ZrSi2 (space group Cmcm), dissolved Sb, rich limits set by the pure elements or spontaneous vacancies, ignoring other compounds / optB86b-vdW on r2SCAN geometries (remark: the same calculation in r2SCAN missed its lab check) / equilibrium activation energy of diffusion by Si vacancies, from its most stable site (Zr-rich) 0.68 eV / equilibrium activation energy of diffusion by Si vacancies, from its most stable site (Si-rich) 1.69 eV